Simulation summary

Q: What does PBE+D3(BJ) give for SiSe2 in P21/c?
A: The energy relative to the Ibam structure is -17.50 meV/atom.

Task: estimate the PBE+D3(BJ) result for CdI2-type SiS2 in P-3m1.
Answer: energy relative to the Ibam structure 24.97 meV/atom